DFT results

EAM (force field) gives a (0001)-oriented surface of Ni3Fe (P6_3/mmc, #194) (4.0 Å thick layer) a surface energy σ of 1.63 J/m².
vdW-DF-C09 predicts that a (110)-oriented surface of Pd2Au3CuSn6 (C2/m, #12) (8.2 Å thick layer) (remark: doubtful: it includes the strain energy of another functional's geometry) has a surface energy σ of 1.16 J/m².
SevenNet-0 (machine-learned potential) predicts that a (100)-oriented surface of BaMnIrAs2 (I-4m2, #119) (5.9 Å thick layer) (remark: not the ground state) has a surface energy σ of 0.67 J/m².
DFT (PBEsol) predicts that the (110) surface of Ag2ZnF5 (Cmcm) (8.0 Å film) has a surface energy σ of 0.21 J/m².
PBEsol+SOC predicts that a (100)-oriented surface of Co2Pt5Ni3 (C2/m, #12) (4.1 Å thick layer) has a surface energy σ of 2.55 J/m².
BEEF-vdW predicts that a (10-10)-oriented surface of Sc3ZnGa3Ge2 (P-62m, #189) (17.6 Å thick layer) (remark: doubtful: it includes the strain energy of another functional's geometry) has a surface energy σ of 0.95 J/m².
DFT (r2SCAN) gives the (101) surface of Cu2ZnBr4 (I-42m) (5.0 Å film) a surface energy σ of 0.12 J/m².
DFT (PBEsol) gives a (0001)-oriented surface of Rh2Pd (P-3m1, #164) (6.6 Å thick layer) a surface energy σ of 2.65 J/m².
MACE-MPA-0 (machine-learned potential) gives a (001)-oriented surface of orthorhombic perovskite CaCrO3 (10.5 Å thick layer) (remark: not the ground state) a surface energy σ of 0.77 J/m².
SevenNet-l3i5 (machine-learned potential) gives a (001)-oriented surface of B19 MoRh (Pmma, #51) (4.8 Å thick layer) a surface energy σ of 1.69 J/m².
HSE12s predicts that the (110) surface of CaAuBi (F-43m) (9.7 Å film) (remark: doubtful: it includes the strain energy of another functional's geometry) has a surface energy σ of 0.66 J/m².
DFT (r2SCAN) predicts that the (10-10) surface of Nb3V3Pt2 (R32) (10.1 Å film) has a surface energy σ of 2.71 J/m².
hybrid DFT (HSE06) predicts that a (10-11)-oriented surface of D019 WIr3 (12.9 Å thick layer) (remark: doubtful: it includes the strain energy of another functional's geometry) has a surface energy σ of 3.65 J/m².
DFT-LDA gives a (10-10)-oriented surface of Au2SnSb (R-3m, #166) (11.7 Å thick layer) (remark: doubtful: it includes the strain energy of another functional's geometry) a surface energy σ of 1.00 J/m².
MACE-MPA-0 (machine-learned potential) predicts that a (100)-oriented surface of SrRh2Zn2 (I4/mmm, #139) (8.5 Å thick layer) has a surface energy σ of 0.94 J/m².
DFT (PBEsol) gives a (100)-oriented surface of MgZn4Se4Te (Imm2, #44) (8.2 Å thick layer) a surface energy σ of 0.39 J/m².